First-principles data

Within r2SCAN on HSE06 geometries, Cu_Zn in wurtzite zinc oxide (P63mc) (charge +1, spin 1, about C1 symmetry, nucleus: Zn with 4 O at 1.95 to 2.04 Å, 3.21 Å from the atom with the most spin) (remark: the isotropic part lacks core polarization) is found to have an a_iso(⁶⁷Zn) of -3.96 MHz and a b(⁶⁷Zn) (hyperfine convention A∥ = a + 2b) of 0.65 MHz.